Simulation summary

Calculations on the reaction AlCl3(g) → AlCl2* + Cl* (dissociative adsorption; AlCl2 goes to the N atom and Cl to the Ga atom) at two bonded surface atoms (bare Ga and bare N) on clean (112̄0)-oriented GaN surface (1.14 nm² supercell) with HSE06-D3(BJ)//r2SCAN+rVV10 (remark: r2SCAN+rVV10 missed its lab check on barriers) yield an activation barrier (from the adsorbed state) of 1.62 eV, a transition-state energy (relative to the separated reactants) of -2.07 eV and a reverse barrier of 0.17 eV. With transition-state theory with Eckart tunneling on PBE0-D3(BJ)//ωB97X-D3(BJ), we obtain for the exchange reaction TaF₅(g) + SiCl₄(g) → TaClF₄(g) + SiCl₃F(g) (remark: not checked against measurements) a log10 of the rate constant in cm³ molecule⁻¹ s⁻¹ (100 °C, high-pressure limit) of -23.1, a log10 of the rate constant in cm³ molecule⁻¹ s⁻¹ (200 °C, high-pressure limit) of -21.3, a log10 of the rate constant in cm³ molecule⁻¹ s⁻¹ (300 °C, high-pressure limit) of -20.1 and a log10 of the rate constant in cm³ molecule⁻¹ s⁻¹ (400 °C, high-pressure limit) of -19.2. Calculations on the reaction NH2* + HCOOH → O2CH* + NH3 on amorphous Si₃N₄ with 4.3×10¹⁴ cm⁻² NH₂ and 4.3×10¹⁴ cm⁻² NH (1.16 nm² supercell) with HSE06-D3(BJ)//r2SCAN+rVV10 (remark: not checked against measurements; its edge-sharing tetrahedra may be unusually reactive; one patch of a glass that a learned potential made; the slab has a lower form) yield a reaction energy (from the separated reactants to the adsorbed products) of -0.69 eV, a reaction energy (from the separated reactants to the separated products) of -0.42 eV, a reaction energy (from the separated reactants to the separated products, with the surface annealed) of -0.55 eV and a desorption energy of the gaseous product of 0.28 eV. With r2SCAN+rVV10, we obtain for the reaction Mo(cht)(CO)3 → MoC10H8O3* (in which its C bonds to the surface's N; Mo(cht)(CO)3 = tricarbonyl(cycloheptatriene)molybdenum) on clean TiN(100) (1.16 nm² supercell) a length of the new C-N bond in the product of 1.40 Å.